[SCAN+rVV10] monoclinic intermetallic Au2Cu3Al2 in #12, (001) surface plane, 18.9 Å film: work function Φ = 4.54 eV